Calculated properties

When a neutral Nb-on-Ti antisite (site 2 of 2) in Ti6NbMoC4 (R3m) (24-atom cell) is calculated with r2SCAN+SOC, the near-Fermi-level density of states (DOS, window half-width ≈ 0.4 eV) is 0.681 states/eV per atom.
We ran GGA-PBEsol on Ga8Ni6Mg (R-3, No. 148) and found that its near-Fermi-level density of states (DOS, window half-width ≈ 0.4 eV) is 0.324 states/eV per atom.
We ran HSE on Ir6WMn (P-6m2, No. 187) (remark: not the ground state) and found that its near-Fermi-level density of states (DOS, window half-width ≈ 0.4 eV) is 0.495 states/eV per atom, its spin polarisation in the vicinity of the Fermi level is 28.31 %, its G_VRH is 187.3 GPa, its polycrystalline Young's modulus (Hill) is 475.0 GPa, its highest Gamma-point phonon wavenumber of the calculated cell is 245.7 1/cm and its maximum local spin moment is 4.030 μ_B.
We ran r2SCAN+SOC on In substituting for Ge (4-fold site) in Sr2Pt4AlGe3 (P-4m2) (1 in 12) and found that its near-Fermi-level density of states (DOS, window half-width ≈ 0.4 eV) is 0.512 states/eV per atom.